Simulation summary

r2SCAN+rVV10 predicts that the etch step (*Si)2(*SiH)SiF + HF(g) + H2O(g) → (*Si)2SiF2 + *SiH2 + H2O(g) (HF breaking the Si-Si dimer bond, with H2O as the proton's relay; biaxially strained by -2%) on H/Si(100)-(2×1) with H-Si-Si-H dimers (computational cell spanning 1.14 nm² in the surface plane) has a bond length d_Si–F in the product for the bond formed in the reaction of 1.60 angstrom and a bond length d_Si–H in the product for the bond formed in the reaction of 1.48 angstrom.

r2SCAN+rVV10 predicts that the etch step (*N)2(*NH)Si(NH2) + HF(g) + HF(g) → (*N)(*NH)SiF(NH2) + *NH + HF(g) (HF breaking the Si-N back bond (to *N), with a second HF as the proton's relay) on NH2/NH-terminated a-Si3N4 (4.3 NH2 nm⁻², 4.3 NH nm⁻²) (Si site, reactant r(Si-N) = 1.71, 1.71, 1.81, 1.85 Å, rupture of the 1.81 Å bond, A_cell = 1.16 nm²) (remark: its edge-sharing tetrahedra may be unusually reactive; one patch of a glass that a learned potential made; one site of one small amorphous model; the surface is metastable, as it has a lower form) has a bond length d_Si–F in the product for the bond formed in the reaction of 1.69 angstrom and a bond length d_N–H in the product for the bond formed in the reaction of 1.02 angstrom.

r2SCAN+rVV10 gives the etch step (*Si)SiF3 + F2(g) → *SiF + SiF4(g) (F2 breaking the last Si-Si back bond; once the site has reacted with 2 F2) on Si0.5Ge0.5(100)-(2×1), with one F on each dimer atom (at a site where one Si atom starts bonded to F at 1.56, F at 1.59, F at 1.60, Si at 2.34 Å, 1.22 nm² cell) (remark: one random arrangement of the alloy) a bond distance of the new Si–F bond in the final state of 1.61 angstrom.

r2SCAN+rVV10 gives the etch step (*O)2SiF2 + HF(g) + H2O(g) → (*O)SiF3 + *OH + H2O(g) (HF breaking the Si-O back bond, with H2O as the proton's relay; once the site has reacted with 1 HF) on hydroxylated α-cristobalite SiO2(101) with 4.9 single silanols per nm² (simulation cell with a 1.63 nm² cross-section parallel to the surface) a bond distance of the new Si–F bond in the final state of 1.56 angstrom and a bond distance of the new O–H bond in the final state of 0.96 angstrom.

r2SCAN+rVV10 predicts that the etch step (*C)3SiF + HF(g) → (*C)2SiF2 + *CH (HF breaking the Si-C back bond) on (0001) face of 4H-SiC with one hydrogen atom bonded to every surface silicon atom (computational cell spanning 0.98 nm² in the surface plane) (remark: on the hexagonally stacked one of this polytype's two terraces) has a bond length d_Si–F in the product for the bond formed in the reaction of 1.60 angstrom and a bond length d_C–H in the product for the bond formed in the reaction of 1.08 angstrom.